Compound  Space group  Case  Functional  Remark  Result
α-cristobalite SiO2(101) with a single-silanol density of 4.9 nm⁻²  -  band of the bend of OH bonded to Si (mixed with the Si-O stretch of OH bonded to Si; motion of the slab's own bonds; the higher in wavenumber of 2 such; 2 modes per cell) at the reacting site after the step O-SiMe3* + MoO2Cl2 → O-MoO2Cl* + SiMe3Cl (earlier: SiMe3(NMe2) binds at O-H and loses NMe2 as HNMe2), cell covering 1.6 square nanometres  r²SCAN+rVV10  such values missed their lab check in r2SCAN+rVV10; the product may have lower forms  harmonic wavenumber (intensity-weighted mean) 986 cm-1
bare Mo(110) surface  -  band of the umbrella of CH3 bonded to C (mixed with the antisymmetric deformation of CH3 bonded to C; the lower in wavenumber of 2 such; 2 modes per cell) at the reacting site after the step ZnEt2 → ZnEt* + Et*, cell covering 1.1 square nanometres  rev-vdW-DF2  such values missed their lab check in r2SCAN+rVV10; the product may have lower forms  harmonic wavenumber (intensity-weighted mean) 1361 cm-1
bare Ru(0001) surface  -  band of the antisymmetric Pt-C stretch of CH3 bonded to Pt (2 modes per cell) at the reacting site after the step Pt(MeCp)Me3 → C9H15Pt* + H* (Pt(MeCp)Me3 dissociates at a C-H bond of the ring's methyl), cell covering 1.0 square nanometres  rev-vdW-DF2  such values missed their lab check in r2SCAN+rVV10; the product may have lower forms  harmonic wavenumber (intensity-weighted mean) 543 cm-1
amorphous Si3N4 at surface coverages of 4.3 nm⁻² for NH2 and 4.3 nm⁻² for NH  -  band of the antisymmetric Si-C stretch of CH3 bonded to Si (mixed with the rock of CH3 bonded to Si; the lower in wavenumber of 2 such; 2 modes per cell) at the reacting site after the step N-H* + SiMe3(NMe2) → N-SiMe3* + HNMe2, cell covering 1.2 square nanometres  rev-vdW-DF2  such values missed their lab check in r2SCAN+rVV10; one small patch, and a learned potential made the glass; the product may have lower forms  harmonic wavenumber (intensity-weighted mean) 666 cm-1
zinc blende indium monophosphide  -  complex formed by Mg substituting for In and a P-on-In antisite defect, charge +1, Cs symmetry, local vibrational mode: the 11th highest of 12 found about its light atoms, in a phonon gap  r²SCAN  its lab check passed, but had no case like this; further local modes may be missing  harmonic wavenumber 190 cm-1; harmonic wavenumber (²⁶Mg in place of ²⁴Mg at the defect's Mg) 190 cm-1
bare Ir(111)  -  band of the torsion of CH3 bonded to N (4 modes per cell) at the reacting site after the step Hf(NMe2)4 → Hf(NMe2)3* + NMe2*, 1.0 nm² cell  r²SCAN+rVV10  such values missed their lab check in r2SCAN+rVV10; the product may have lower forms  harmonic wavenumber (intensity-weighted mean) 316 cm-1; harmonic wavenumber with D in place of H 273 cm-1
4H-carborundum  -  complex formed by a Si-on-C antisite defect and a Si-on-C antisite defect, 4H polytype, charge +2, Cs symmetry, local vibrational mode: the highest of 3, in a phonon gap  r²SCAN  its lab check passed, but had no case like this  harmonic wavenumber 669 cm-1; harmonic wavenumber (³⁰Si in place of ²⁸Si at the defect's Si) 665 cm-1
cubic Y2O3  Ia-3  vacancy of Y next to interstitial H, charge -2, C1 symmetry, local vibrational mode: the 2nd highest of 3 found about its light atoms, a bend or wag of H across its bond to O  r²SCAN  -  harmonic wavenumber 820 cm-1; harmonic wavenumber (¹⁸O in place of ¹⁶O at an O 0.97 Å from the defect's H) 818 cm-1
hydroxylated monoclinic HfO2(-111) slab carrying 2.3 bridging and 2.3 terminal OH groups per square nanometer  -  band of the rock of CH2 bonded to C and Si (mixed with the rock of CH3 bonded to C; rock of CH2 bonded to two C; the higher in wavenumber of 2 such; one mode per cell) at the reacting site after the step O-H* + Si(nPr)Cl3 → O-Si(nPr)Cl2* + HCl, cell covering 1.3 square nanometres  GGA-PBEsol  such values missed their lab check in r2SCAN+rVV10; the product may have lower forms  harmonic wavenumber 780 cm-1
wurtzite gallium mononitride  P63mc  complex formed by B substituting for Ga and a F interstitial, charge -1, C3v symmetry, local vibrational mode: the 2nd highest of 7  PBEsol at r²SCAN's lattice  -  harmonic wavenumber 804 cm-1
ZrSiO4  I41/amd  P on Si's site next to Y on Zr's site, charge 0, C2v symmetry, local vibrational mode: the only one  PBEsol at r²SCAN's lattice  its lab check passed, but had no case like this; may lie within the host's longitudinal optical band  harmonic wavenumber 1105 cm-1
ordered Hf0.5Zr0.5O2  Pc  complex formed by Ga substituting for Hf and N substituting for O, polar orthorhombic phase, Hf and Zr in alternate (001) planes, charge +3, at a 3-fold site of O, C1 symmetry, local vibrational mode: the highest of 2 found about its light atoms  PBEsol at r²SCAN's lattice  its lab check passed, but had no case like this; further local modes may be missing  harmonic wavenumber 1199 cm-1
bare Cu(111) surface  -  band of the Mo-O stretch of O bonded to Mo (one mode per cell) at the reacting site after the step MoOCl4 → MoOCl3* + Cl*, cell covering 0.9 square nanometres  rev-vdW-DF2  such values missed their lab check in r2SCAN+rVV10; the product may have lower forms  harmonic wavenumber 973 cm-1
Ge(100)-(2×1), with one SH and one H on each dimer, and every SH on the same side of the row  -  band of the umbrella of CH3 bonded to N (6 modes per cell) at the reacting site after the step S-H* + Hf(NMe2)4 → S-Hf(NMe2)3* + HNMe2, 1.3 nm² cell  r²SCAN+rVV10  the product may have lower forms  harmonic wavenumber (intensity-weighted mean) 1449 cm-1; harmonic wavenumber with D in place of H 1100 cm-1
fluorite calcium difluoride  -  complex formed by Na substituting for Ca and a H interstitial, charge 0, C2v symmetry, local vibrational mode: the 2nd highest of 4, a bend or wag of H across its bonds to F and F  PBEsol at r²SCAN's lattice  -  harmonic wavenumber 1478 cm-1
otherwise H-passivated (110) surface of Si  -  band of the Si-H stretch of SiH bonded to three Si (the lower in wavenumber of 2 such; one mode per cell) at the reacting site after the step SiH3CH3(g) → SiH3* + CH3* (at two bonded surface atoms (bare Si and bare Si)), cell covering 1.3 square nanometres  r²SCAN+rVV10  the product may have lower forms  harmonic wavenumber 2141 cm-1; anharmonic wavenumber (Morse estimate) 2061 cm-1; harmonic wavenumber with D in place of H 1539 cm-1